First-principles data

We ran HSE on a substitutionally disordered alloy of SnSe0.625Te0.375 in Pnma, #62 and found that its gaps to the conduction edge at other points (near k = (0, 0.32, 0)) is 1.00 eV, its gaps to the conduction edge at other points (near k = (0, 0.3, 0.24)) is 1.16 eV, its gaps to the conduction edge at other points (near k = (0, 0.43, 0.1)) is 1.29 eV, its gaps to the conduction edge at other points (near k = (0, 0.22, 0)) is 1.32 eV and its gaps to the conduction edge at other points (near k = (0, 0, 0.37)) is 1.33 eV.
We ran r²SCAN on Ir6Ga3Sn2B2 in P-62m, #189 and found that its field gradient Vzz (Ir) is -24.8 ×10²¹ V/m², its field gradient's asymmetry (Ir) is 0.69, its quadrupole coupling size (Ir) is 489 MHz and its highest NQR line (Ir) is 264 MHz.
When Mn3Ti3Se8 in R-3m is calculated with HSE, the calculated band gap is 0.90 eV.
We ran r²SCAN on Ca3F7 in C2/m, #12 and found that its rms displacement along one axis at 0 K (Ca) is 0.049 Å and its rms displacement along one axis at 0 K (F) is 0.065 Å.
We ran r2SCAN with HSE06 band edges on a Ti self-interstitial (Ti_i) in Ti2SnO6 in P-31m, #162 (remark: further charges may be stable) and found that its transition level below conduction band (+4/+3) is 0.15 eV.
When Co2NiAl in I-4m2, #119 is calculated with r²SCAN, the mean Bader charge (Co) is -0.42 e, the mean Bader charge (Ni) is -1.05 e and the mean Bader charge (Al) is 1.89 e.
When B-site Be (Be_B) in Sn5(BF4)F9 in P21/c, #14 (growth conditions giving the lowest defect formation energy) is calculated with r2SCAN+rVV10 with HSE06 band edges, the formation energy with Fermi level at valence band top (charge 0) is 0.98 eV.
When Cr5Rh6Pt in Immm, #71 is calculated with r²SCAN, the energy above hull is 28 meV/atom.